First-principles data

[HISS] cubic CoPt₇ in Fm-3m, -1% (001) biaxial strain: calculated band gap = 0.0 eV
[r²SCAN+rVV10] hexagonal NbMoSeTe₃ in P-6m2, -2.25% uniaxial deformation along [1-100], cell otherwise fixed: calculated band gap = 0.0 eV
[evGW@r²SCAN] monoclinic In₂F₃ in C2/m: calculated band gap = 3.0 eV
[DFT-HSE06] orthorhombic TiRu₆Si₅ in Cmmm, uniaxially strained by +1% along [010]: calculated band gap = 0.0 eV
[BEEF-vdW] orthorhombic Hf₃NiP in Cmcm: calculated band gap = 0.0 eV
[DFT-HSE06] monoclinic RbKMoCl₄Br₂ in C2, uniaxially strained by +1.2% along [001]: calculated band gap = 1.3 eV
[r²SCAN-L] Nb2BiS6 in C2/m, -1.5% biaxial strain in the (001) plane, other dimensions held: calculated band gap = 0.0 eV
[HSEsol] tetragonal SnC in P-4m2: calculated band gap = 0.0 eV
[optB88-vdW] IrAlO4 in I41md, +1% uniaxial strain along [110]: calculated band gap = 0.0 eV
[HSE12] rhombohedral Au₆In₅Bi in R32, +4.5% uniaxial deformation along [1-100], cell otherwise fixed: calculated band gap = 0.0 eV
[DFT-HSE06] MnPd in P4/mmm, +2% biaxial strain in the (001) plane (remark: not the ground state): calculated band gap = 0.0 eV
[DFT-HSE06] orthorhombic Ta₅CoRu₅Pt in Imm2, [010]–[001] shear strain: +4.5%: calculated band gap = 0.0 eV